First-principles data

| crystal | symmetry | case | functional | remark | result |
|---|---|---|---|---|---|
| monoclinic Ca2Al3Si4 | P21 | neutral Al vacancy (V_Al) (7-fold site), relative to the pure elements, supercell of 36 atoms | DFT-PBEsol | doubtful | ΔE_f 0.03 eV |
| monoclinic Pb3S2Se | C2/c | I incorporated on the Se sublattice (I_Se), sublattice concentration 1/6 | DFT-r2SCAN | doubtful | substitution energy E_sub 0.51 eV |
| Cd4ZnS4Te | I-4m2 | - | Stillinger-Weber (force field) | - | elastic stiffness coefficient c44 30.80 GPa; Poisson's ratio (Hill) 0.292; polycrystalline longitudinal sound velocity 4.513 km/s; transverse sound velocity v_t of the polycrystalline aggregate 2.444 km/s; Debye temperature Θ_D from the average sound velocity 276.6 K |
| orthorhombic MgCdO2 | Pmmn | (010) surface, d_slab = 9.0 Å | HISS | - | VBM depth below vacuum 6.16 eV |